DFT results

Al2B3Ga2P7 in #119, cell parameters taken from Ga2Al2B3As7 by GGA-PBEsol -> theoretical Eg 0.87 eV
InPO4 in F-43m by HSE06 hybrid DFT (remark: doubtful) -> hole effective mass (harmonic mean over directions) 4.043 m₀
AuS3SrY in #63 by MS1 (remark: doubtful: it includes the strain energy of another functional's geometry) -> formation energy per atom -1.66 eV per atom
Ba2FLaO3 in #129 by DSH -> theoretical Eg 5.49 eV
C4NbTa2Ti in #123 by HSE06 hybrid DFT -> theoretical Eg 0.00 eV
Hg2SSe2TeZn2 in #6 by r2SCAN meta-GGA -> average nearest-neighbor distance around Hg (CN = 4) 2.690 Å, average nearest-neighbor distance around Zn (CN = 4) 2.485 Å
C2HfMo3N2 in #156 by SCAN (remark: doubtful: it includes the strain energy of another functional's geometry) -> formation energy per atom -0.39 eV per atom
BaPd2Au in R-3m by r2SCAN meta-GGA -> atomic volume 24.7 Å³/atom
NaH3N3C3O3Cl in #160, biaxial ε∥ = -0.75%, (0001) plane by G0W0+BSE -> lowest direct exciton binding energy 3.608 eV, energy of the lowest optically active exciton 7.398 eV, refractive index at λ = 589 nm from the Bethe–Salpeter equation 1.555
AgAuBa2Sb2 in #7, -0.5% axial strain in the [100] direction by GGA-PBEsol -> atomic volume 30.3 Å³/atom
AgZnAsO4 in I-4 by GGA-PBEsol -> shear modulus (VRH average) 14.90 GPa, VRH Young's modulus 40.33 GPa, single-crystal elastic constant C11 78.92 GPa, single-crystal elastic constant C12 60.28 GPa, single-crystal elastic constant C13 38.73 GPa
3C-AlN, shear strain of +3.6% between the [001] and [110] directions by AM05 -> strain-induced change in total energy 7.644 meV atom⁻¹, τ 6.489 GPa